First-principles data

With RPBE, we obtain for a single W adatom on Cu(100) with Cr in a quarter of its top layer (remark: the same calculation in r2SCAN+rVV10 missed its lab check on metal adatoms; the adatom is metastable, as it's lower once it enters or rearranges the surface; functionals disagree on its spin; the added element's arrangement is assumed) an adsorption energy from the free atom (negative if bound) of -4.131 eV.